DFT results

| Compound | Symmetry | Theory | Result |
|---|---|---|---|
| olivine-type Mg2SiS4 | Pnma | r²SCAN | mean Bader charge (Mg) 1.71 e; mean Bader charge (Si) 2.71 e; mean Bader charge (S) -1.53 e |
| TlIn5S7 | P21/m, no. 11 | r²SCAN | mean Bader charge (Tl) 0.66 e; mean Bader charge (In) 1.26 e; mean Bader charge (S) -0.99 e |
| Li4Al3Ge3O12Br | P-43n | r²SCAN | mean Bader charge (Li) 0.91 e; mean Bader charge (Al) 2.57 e; mean Bader charge (Ge) 2.49 e; mean Bader charge (O) -1.50 e; mean Bader charge (Br) -0.88 e |
| LaFeC2 | P41, no. 76 | r²SCAN | mean Bader charge (La) 1.63 e; mean Bader charge (Fe) 0.39 e; mean Bader charge (C) -1.01 e |
| Pa2Se5 | C2/c, no. 15 | r²SCAN+rVV10 | mean Bader charge (Pa) 2.15 e; mean Bader charge (Se) -0.86 e |
| CuC6N2H4SCl | Ima2 | r²SCAN+rVV10 | mean Bader charge (Cu) 0.77 e; mean Bader charge (C) 0.15 e; mean Bader charge (N) -1.35 e; mean Bader charge (H) 0.08 e; mean Bader charge (S) 1.35 e; mean Bader charge (Cl) -0.69 e |
| RbErP2O7 | P21/c | r²SCAN | mean Bader charge (Rb) 0.91 e; mean Bader charge (Er) 2.33 e; mean Bader charge (P) 3.88 e; mean Bader charge (O) -1.57 e |
| SrAcVO4 | I4mm, no. 107 | r²SCAN+U | mean Bader charge (Sr) 1.58 e; mean Bader charge (Ac) 2.21 e; mean Bader charge (V) 1.91 e; mean Bader charge (O) -1.43 e |